DFT results

[r2SCAN] As in a void on the film side of the a-Ti0.62Si0.38/Si interface (sample 2, site 1, coordinated by 3 Ti and 3 Si): volume expansion caused by the dopant = 10.2 Å^3, residual energy E_res after removing the dopant = -7e-05 eV, absolute residual volume change after dopant removal = 0.13 Å^3